crystal  case  theory  remark  Zr 3d5/2 chemical shift referenced to the substrate's own Zr 3d5/2 line [eV]
clean monoclinic ZrO2(-111) slab  surface Zr atom (bonded to 6 O, and to C of the adsorbate; 0.7 Å below the adsorbate-free surface's top heavy atom; one of 2 alike) beside the adsorbed product of the step ZnEt* → Zn* + Et* (earlier: ZnEt2 dissociates at its bond to Et), coverage 0.75 per nm²  HSE06 ΔSCF on r2SCAN+rVV10 geometries  its lab check passed, but had no case like this; the product may have lower forms; less sure for a transition metal in a compound  -0.52